Computed values

With PET-OMat-S (machine-learned potential), we obtain for rhombohedral ordered GeS$_{0.25}$Se$_{0.25}$Te$_{0.5}$ (R3m) ((0001) in-plane biaxial strain of -1.5%) (remark: without LO-TO splitting) a top optical phonon of 239 cm⁻¹.